Within RPBE//PBE0-D3(BJ), the gas-phase reaction Al(CH3CH(CH3)O)Cl2 → AlHCl2 + CH3C(CH3)O (remark: not checked against measurements) is found to have a molar reaction enthalpy at 298 K of 125.7 kJ/mol.
The band of the Si-O stretch of O bonded to Hf and Si (mixed with the motion of the slab's own bonds; one mode per cell) at the reacting site after the step HfCl4 → HfCl3* + Cl* on bare α-quartz SiO2(0001), closed by siloxane bridges (1.4 nm² cell) was studied in DFT (PBEsol) (remark: such values missed their lab check in r2SCAN+rVV10; the product may have lower forms), where its harmonic frequency equals 990 cm-1.